DFT results

compound  symmetry  system  functional  remark  equilibrium activation energy for diffusion by the vacancy mechanism, relative to its most stable site [eV]
cubic silver  Fm-3m, no. 225  solute W atoms  RPBE on r²SCAN geometries  the same calculation in r2SCAN missed its lab check on differences between solutes  1.73
cubic aluminum  Fm-3m, no. 225  solute Ag atoms  optB86b-vdW on r²SCAN geometries  the same calculation in r2SCAN missed its lab check on differences between solutes  1.04